Computed values

A neutral Ba vacancy (site 2 of 2) in Ba3Fe2SnO9 (P4/mmm) (30-atom cell, from the pure elements) was studied in GGA-PBEsol, where its E_form equals 8.56 eV. Within r2SCAN-L, a neutral vacancy on the vanadium sublattice (site 2 of 3) in V₃W₃N₄ (P4mm, no. 99) (40-atom cell, from the pure elements) (remark: doubtful: it includes the strain energy of another functional's geometry) is found to have an E_form of 2.14 eV. Within HSE, neutral hafnium on the tungsten site in HfTa₂WSi₂ (Fmm2, no. 42) (36-atom cell, from the pure elements) (remark: doubtful: it includes the strain energy of another functional's geometry) is found to have an E_form of -1.11 eV. A neutral Si-on-Au antisite in NpAu2Si2 (I4/mmm) (25-atom cell, from the pure elements) was studied in MS-B86bl (remark: doubtful: it includes the strain energy of another functional's geometry), where its E_form equals 1.32 eV. Within r2SCAN+rVV10+SOC, a neutral vacancy on the germanium sublattice in Ta₅BGe₃ (P6₃/mcm, no. 193) (36-atom cell, from the pure elements) (remark: doubtful: it includes the strain energy of another functional's geometry) is found to have an E_form of 2.44 eV. A neutral vacancy on the oxygen sublattice (4-fold site) in CaPdO₃ (Cmcm, no. 63) (30-atom cell, from the pure elements) was studied in r²SCAN, where its E_form equals 2.26 eV. Within PET-OMat-S (machine-learned potential), neutral cadmium on the zirconium site in ZrCd₃ (Pm3̄m, no. 221) (32-atom cell, Cd-rich) is found to have an E_form of 0.39 eV. Within HSE, a neutral Sb vacancy (site 1 of 3) in Ba2Pd3AgSb4 (P-4m2) (30-atom cell, from the pure elements) (remark: doubtful: it includes the strain energy of another functional's geometry) is found to have an E_form of 1.31 eV. Within GGA-PBEsol, a neutral native rubidium interstitial in Rb₂CN₂ (C2/m, no. 12) (35-atom cell, from the pure elements) is found to have an E_form of 2.98 eV. Within GGA-PBEsol, a neutral vacancy on the platinum sublattice in Pt₂Ge (I4/mmm, no. 139) (24-atom cell, Ge-rich) is found to have an E_form of 0.63 eV. Within GGA-PBEsol, a neutral vacancy on the molybdenum sublattice (next to 6 C) in CrMoCN (P3̄m1, no. 164) (32-atom cell, from the pure elements) is found to have an E_form of 4.36 eV. A neutral Ta vacancy (next to 3 S and 3 Se) in Ta2Mo2S3Se5 (P3m1) (36-atom cell, from the pure elements) was studied in r2SCAN+rVV10, where its E_form equals 4.28 eV. A neutral native aluminum interstitial in CaAl₂Se₄ (Cccm, no. 66) (28-atom cell, from the pure elements) was studied in GGA-PBEsol, where its E_form equals 2.39 eV. Within r2SCAN+D3(BJ), neutral lead on the iodine site (next to 1 Mn and 2 Pb) in PbMn₂I₆ (C2/m, no. 12) (36-atom cell, from the pure elements) is found to have an E_form of 3.23 eV. Within SevenNet-0+D3(BJ) (machine-learned potential), neutral helium in an interstitial position in CaAlSiN₃ (P2₁, no. 4) (36-atom cell, from the pure elements) is found to have an E_form of -0.31 eV. Within HSE, neutral cobalt on the gallium site (site 2 of 3) in Y₄CoGa₃ (Pmm2, no. 25) (32-atom cell, from the pure elements) (remark: doubtful: it includes the strain energy of another functional's geometry) is found to have an E_form of 2.26 eV. Within PET-OMat-S (machine-learned potential), a neutral Mo vacancy (next to 2 S and 4 Se) in Mo3ReS6Se2 (Pmm2) (24-atom cell, from the pure elements) (remark: doubtful: it includes the strain energy of another functional's geometry) is found to have an E_form of 5.04 eV. Within GGA-PBEsol, a neutral native silicon interstitial in SnGe₁₁Si₂ (Cm, no. 8) (42-atom cell, from the pure elements) is found to have an E_form of 2.83 eV. A neutral vacancy on the germanium sublattice (site 5 of 8) in Ge₂Si (Pmm2, no. 25) (48-atom cell, Si-rich) was studied in r²SCAN, where its E_form equals 3.37 eV. Within r2SCAN+SOC, neutral scandium on the gold site (site 1 of 2) in Sc₅Au₄In (P4/mmm, no. 123) (40-atom cell, from the pure elements) (remark: doubtful: it includes the strain energy of another functional's geometry) is found to have an E_form of 1.86 eV. A neutral vacancy on the zinc sublattice (next to 4 Ni and 8 Zn) in NiAuZn₆ (P4/mmm, no. 123) (32-atom cell, from the pure elements) was studied in r²SCAN, where its E_form equals 0.51 eV. A neutral vacancy on the selenium sublattice in CaAl₂S₂Se₂ (Cccm, no. 66) (56-atom cell, from the pure elements) was studied in r²SCAN, where its E_form equals 3.65 eV. Within MS-PBEl, a neutral H interstitial in IrPdSi (F-43m) (48-atom cell, from the pure elements) (remark: doubtful: it includes the strain energy of another functional's geometry) is found to have an E_form of 0.65 eV. Within HSE, a neutral O vacancy in Cu7BiO12 (Im-3) (40-atom cell, from the pure elements) (remark: doubtful: it includes the strain energy of another functional's geometry) is found to have an E_form of -0.29 eV.